DFT results

crystal & symmetry & system & method & me* [m_0] \\
\hline
Al4AsSb3 & Cm, #8 & under biaxial strain of -1.5% in the (010) plane & GLLB-SC & 0.32 \\
Zn5STe4 & R3m, #160 & - & GGA-PBEsol & 0.11 \\
ZrGeO4 & P4/nbm, #125 & - & GGA-PBEsol & 1.00 \\
La3Ti2N3O4 & I-4m2, #119 & - & GGA-PBE & 0.46 \\